Computed values

formula & case & functional & remark & log10(rate on H-terminated Si(110) / rate on SiO$_{2}$) at 150 °C & log10(rate on H-terminated Si(110) / rate on SiO$_{2}$) at 250 °C & log10(rate on H-terminated Si(110) / rate on SiO$_{2}$) at 350 °C \\
\hline
H:Si(110) with one H per top Si atom vs a-SiO$_{2}$ (4.1 OH nm⁻²) & initial uptake of (cyclopentadienyl)tris(dimethylamido)hafnium with no inhibitor, precursor at 10 Pa & transition-state theory on r²SCAN+rVV10 (no better than guessing on published processes) & this method missed its lab check on sticking probabilities; first steps on ideal surfaces, not a film's selectivity; one patch of a glass that a learned potential made; the slab has a lower form; this approach missed its lab check on selectivity; uptake on H-terminated Si(110) may be too high & -8.5 & -8.2 & -7.9 \\